Computed values

| Formula | Space group | System | Theory | Remark | Formation energy per atom [eV per atom] |
|---|---|---|---|---|---|
| In2CO | No. 156 | - | DFT (PBEsol) | - | -0.09 |
| PbV4O8 | No. 12 | - | PBE+U | - | -2.30 |
| AlIn4N3Sb2 | No. 8 | - | DFT (PBEsol) | - | -0.09 |
| In2PAs | Pmn21 | - | PET-OMat-S (machine-learned potential) | - | -0.23 |
| ZrSc2SrO6 | No. 155 | - | DFT (PBE) | - | -3.23 |
| TiSeTe | - | two-dimensional crystal | MACE-MPA-0 (machine-learned potential) | - | -0.84 |
| Bi2SbCl | R-3m | - | PET-OMat-S (machine-learned potential) | - | -0.13 |
| Hf2CrCN2 | I4/mmm | - | DFT (PBEsol) | not the ground state | -1.22 |